When Ca-doped polar orthorhombic Hf0.5Zr0.5O2 (Pca2₁) with Ca on 3.12% of cation sites and charge-compensating vacancies on 1.56% of O sites (σ = 0, single SQS configuration, Zr16Hf15CaO63) is calculated with HSE06 hybrid DFT (remark: not checked against measurements), the bulk modulus K (VRH) is 210 GPa and the polycrystalline shear modulus in the Hill approximation is 106 GPa.